DFT (r2SCAN) gives GaMg5Y6 (space group Cmmm) a wavelength at the reflectance minimum of 490 nm and a reflectance R(λ_dip) of 51 %. DFT (r2SCAN) gives InPt6Mg (space group P4/mmm) a wavelength at the reflectance minimum of 660 nm and a reflectance R(λ_dip) of 57 %. r²SCAN+U gives Ca2NiO4 (space group I4/mmm) a wavelength at the reflectance minimum of 650 nm and a reflectance R(λ_dip) of 15 %. DFT (r2SCAN) predicts that GaAu2Sr (space group R-3m) has a wavelength at the reflectance minimum of 430 nm and a reflectance R(λ_dip) of 27 %.